Simulation summary

Formula & Symmetry & Case & Functional & ⁶⁹Ga quadrupole coupling constant [MHz] & Voronoi spin population of the atom [electrons] \\
\hline
β-Ga2O3 & C2/m & Ca on Ga's site next to In on Ga's site, charge 0, spin 1/2, on the Ga site with 6 O at a mean 2.00 Å and the Ga site with 6 O at a mean 2.00 Å, about C1 symmetry, nucleus: Ga with 6 O at 1.94 to 2.08 Å, 4.39 Å from the atom with the most spin & PBEsol on HSE06 geometries & 11.2 & 0.000 \\
wurtzite gallium nitride & P63mc & Mn–H complex (Mn_Ga–H_i), charge +1, spin 2, about Cs symmetry, nucleus: Ga with 4 N at 1.92 to 1.99 Å, 2.78 Å from the atom with the most spin & PBEsol on HSE06 geometries & 17.8 & 0.009 \\